tetragonal Hf-Co-Pt compound Hf2CoPt9 in P4/mmm
functional: r2SCAN
⟨q_Bader⟩(Hf): 2.00 e
⟨q_Bader⟩(Co): 0.78 e
⟨q_Bader⟩(Pt): -0.53 e

orthorhombic Ni6GeB2 in Immm
functional: r2SCAN
⟨q_Bader⟩(Ni): 0.05 e
⟨q_Bader⟩(Ge): 0.15 e
⟨q_Bader⟩(B): -0.23 e

β-aluminium trifluoride
functional: r2SCAN
⟨q_Bader⟩(Al): 2.66 e
⟨q_Bader⟩(F): -0.89 e

tetragonal V-W-Ru compound V2WRu in P4/mmm
functional: r2SCAN
⟨q_Bader⟩(V): 0.93 e
⟨q_Bader⟩(W): -0.71 e
⟨q_Bader⟩(Ru): -1.15 e

Ti3RhC in Imma
functional: r2SCAN
⟨q_Bader⟩(Ti): 1.47 e
⟨q_Bader⟩(Rh): -2.23 e
⟨q_Bader⟩(C): -2.18 e

tetragonal lanthanum nickel tin antimonide La2Ni4SnSb3 in P-4m2
functional: r2SCAN
⟨q_Bader⟩(La): 1.53 e
⟨q_Bader⟩(Ni): -0.44 e
⟨q_Bader⟩(Sn): 0.01 e
⟨q_Bader⟩(Sb): -0.43 e

Sc3Ag4Al4 in Immm
functional: r2SCAN
⟨q_Bader⟩(Sc): 1.49 e
⟨q_Bader⟩(Ag): -1.38 e
⟨q_Bader⟩(Al): 0.26 e

orthorhombic nickel gallium silicide Ni2GaSi3 in C222_1
functional: r2SCAN
⟨q_Bader⟩(Ni): -0.70 e
⟨q_Bader⟩(Ga): 0.53 e
⟨q_Bader⟩(Si): 0.29 e